Calculated properties

When the reaction (CH₃)₃CNH₂* → CH₃C(CH₂)(CH₃)NH₂* + H* on Ru(0001) precovered with 1.3 DMPD per nm² (1.59 nm² cell, dmpd: 2,4-dimethylpentadienyl) is calculated with harmonic transition-state theory on optB88-vdW//rev-vdW-DF2 (remark: the same calculation in rev-vdW-DF2 missed its lab check on clean surfaces' barriers; any barrier to entering the layer is left out; may be too fast, as any rise to the separated fragments isn't counted), the log10 of the reactive sticking coefficient at 300 °C, neglecting site blocking by the layer is -0.1.
When the surface reaction SiH₃Cl* → SiH₂Cl* + H* over MnP-structured RhSi(011), Si-terminated, axes b < a < c, with a preadsorbed F density of 10.1 per nm² (slab cell with a surface area of 1.58 nm²) is calculated with harmonic transition-state theory on rev-vdW-DF2 (remark: this method missed its lab check on clean surfaces' barriers; the layer has a lower arrangement that the search missed; the saddle has no imaginary mode on a rigid slab; the surface itself rearranges; counts from the reactant's rearranged layer; may include a further rebuilding of the surface; any barrier to entering the layer is left out; the saddle is mainly another motion than the bond's breaking), the log10 of the reactive sticking coefficient at 300 °C, neglecting site blocking by the layer is -0.4.
We ran harmonic transition-state theory on r2SCAN+rVV10//rev-vdW-DF2 on the decomposition of Si₃H₈* to SiH₃SiHSiH₃* + H* over silicon-terminated Mo₃Si(110) with preadsorbed fluorine (14.8 atoms/nm²) (slab cell with a surface area of 1.35 nm²) (remark: the same calculation in rev-vdW-DF2 missed its lab check on clean surfaces' barriers; the surface itself rearranges; counts from the reactant's rearranged layer; may include a further rebuilding of the surface) and found that its log10 of the reactive sticking coefficient at 300 °C, neglecting site blocking by the layer is -10.4.
We ran harmonic transition-state theory on r2SCAN+rVV10//rev-vdW-DF2 on the elementary step Al(C₂H₅)₃* → Al(C₂H₅)₂* + C₂H₅* on IrAl(110) (Al/Ir termination) precovered with 6.8 Cl per nm² (slab cell with a surface area of 1.02 nm²) (remark: the same calculation in rev-vdW-DF2 missed its lab check on clean surfaces' barriers; any barrier to entering the layer is left out; the saddle is mainly another motion than the bond's breaking; may be too fast, as any rise to the separated fragments isn't counted) and found that its log10 of the reactive sticking coefficient at 300 °C, neglecting site blocking by the layer is 0.0.